## Pb3InRu4O14 [C2], neutral O vacancy, O-rich
r²SCAN results
E_form: 1.31 eV

## rhombohedral InBO3 [R3], neutral vacant O site (Va_{O}), under oxygen-rich conditions
r²SCAN results
E_form: 5.35 eV

## monoclinic YCaSrKTe4 [P2/m], neutral vacant Te site (Va_{Te}), under tellurium-rich conditions
r2SCAN+rVV10 results
E_form: 4.56 eV

## orthorhombic Sn2InCuPt2Zr3 [Imm2], neutral vacant Cu site (Va_{Cu}), under copper-rich conditions
r²SCAN results
E_form: 2.13 eV